First-principles data

Calculations on a Fe substitutional on Ni (Fe_Ni) in NiBiF5 (C2/c) (1 in 4) with r²SCAN (remark: not the ground state) yield a total magnetization of the cell of 10 Bohr magnetons and a maximum site-projected spin moment of 3.750 Bohr magnetons.
Calculations on a neutral Cs interstitial in CsK2CoO2 (I4/mmm) (30-atom cell) with r²SCAN (remark: doubtful) yield a total magnetization of the cell of 9.007 Bohr magnetons.